| formula | case | functional | remark | ¹⁷O quadrupolar coupling constant C_Q [MHz] | electric-field-gradient (EFG) asymmetry η |
|---|---|---|---|---|---|
| amorphous In-Zn oxide (In:Zn = 2:1) | O atom (bonded to 1 In and 3 Zn; to 2 In and 2 Zn without the defect; 2.72 Å from the defect) at an O vacancy holding two H (charge +2; as one H on metal and a hydroxyl; the missing O was bonded to 1 In and 2 Zn; nearest metals Zn at 1.7 Å, In at 2.1 Å, Zn at 2.5 Å, In at 3.4 Å and In at 3.5 Å) | r2SCAN | such values missed their lab check; a learned potential made the glass | -2.03 | 0.56 |